First-principles data

When ordered BeZn₀.₅Cd₀.₅Se₁.₅Te₀.₅ (Pmm2, orthorhombic) is calculated with r²SCAN+D3(BJ), the mixing energy relative to Be₂Cd₂Se₃Te and Be₂Zn₂Se₃Te in the Pmm2 structure is 9.677 meV per atom.